We ran r2SCAN+rVV10 on an adsorbed palladium cluster of 2 atoms on clean InP(110) (best structure found, including reacted configurations) (remark: an atom lies within the surface; it reacts with the surface, and a lower structure may well be missing) and found that its minimum Pd–Pd distance within the cluster is 3.23 Å, its nearest-neighbor distance to a surface P atom is 2.40 Å, its Bader charge transfer from the cluster to the support (positive when the cluster loses electrons) is -0.59 e, its net spin magnetisation of the cluster by Hirshfeld partitioning is 0.0 μ_B and its E_adh, frozen free-cluster reference (positive = bound) is 7.36 eV.
When an adsorbed palladium cluster of 3 atoms on clean ZrN(100) (most stable three-dimensional or standing geometry) is calculated with r2SCAN+rVV10 (remark: the program warned about an electronic state), the minimum Pd–Pd distance within the cluster is 2.51 Å, the nearest-neighbor distance to a surface N atom is 2.07 Å, the Bader charge transfer from the cluster to the support (positive when the cluster loses electrons) is -1.24 e, the net spin magnetisation of the cluster by Hirshfeld partitioning is 0.0 μ_B and the E_adh, frozen free-cluster reference (positive = bound) is 7.06 eV.
When Pd6 on S-deficient monolayer MoS2 (freestanding, one S vacancy per 16 top S sites) (most stable three-dimensional or standing geometry) is calculated with r2SCAN+rVV10, the minimum Pd–Pd distance within the cluster is 2.59 Å, the nearest-neighbor distance to a surface S atom is 2.34 Å, the Bader charge transfer from the cluster to the support (positive when the cluster loses electrons) is 0.15 e, the net spin magnetisation of the cluster by Hirshfeld partitioning is 1.7 μ_B and the E_adh, frozen free-cluster reference (positive = bound) is 7.71 eV.
When an adsorbed palladium cluster of 3 atoms on clean TiC(100) (most stable three-dimensional or standing geometry) is calculated with r2SCAN+rVV10, the minimum Pd–Pd distance within the cluster is 2.56 Å, the nearest-neighbor distance to a surface C atom is 1.97 Å, the Bader charge transfer from the cluster to the support (positive when the cluster loses electrons) is -0.55 e, the net spin magnetisation of the cluster by Hirshfeld partitioning is 0.7 μ_B and the E_adh, frozen free-cluster reference (positive = bound) is 5.63 eV.
When a 5-atom Pd cluster on monolayer MoTe2 (lowest flat-lying form) is calculated with r2SCAN+rVV10, the minimum Pd–Pd distance within the cluster is 2.67 Å, the nearest-neighbor distance to a surface Te atom is 2.54 Å, the Bader charge transfer from the cluster to the support (positive when the cluster loses electrons) is -0.75 e, the net spin magnetisation of the cluster by Hirshfeld partitioning is 0.0 μ_B and the E_adh, frozen free-cluster reference (positive = bound) is 8.06 eV.
When an adsorbed palladium cluster of 2 atoms on clean TaC(100) (most stable of the structures adsorbed flat) is calculated with r2SCAN+rVV10, the minimum Pd–Pd distance within the cluster is 2.68 Å, the nearest-neighbor distance to a surface C atom is 1.98 Å, the Bader charge transfer from the cluster to the support (positive when the cluster loses electrons) is -0.62 e, the net spin magnetisation of the cluster by Hirshfeld partitioning is 0.0 μ_B and the E_adh, frozen free-cluster reference (positive = bound) is 6.46 eV.